Simulation summary

Crystal  Symmetry  System  Theory  Remark  Result
cubic ordered SrMg0.5Zn0.5(1 1 0) slab  Fm-3m  11.2 Å thin film  TM  doubtful: it includes the strain energy of another functional's geometry  surface formation energy 0.63 J/m²
hexagonal Al6Sc2Y(10-10) slab  P6/mmm  20.1 Å thin film  HSE12s  -  density of states N(E) averaged over approximately E_F ± 0.2 eV 0.374 states/eV per atom
monoclinic ordered Ga1.5Al0.5NAs  Cm  -  r2SCAN  -  lattice parameter a 13.47 Å; length of lattice vector b 3.547 Å; unit-cell parameter c 6.187 Å
orthorhombic Cu2AgPS4  Pmn2_1  C_S defect (site 1 of 3), 1 in every 16 substituted  r2SCAN0  -  theoretical energy of the lowest unoccupied state relative to the highest occupied state 1.812 eV; total magnetic moment per cell 2 μ_B; largest local magnetic moment (spin contribution) 0.609 μ_B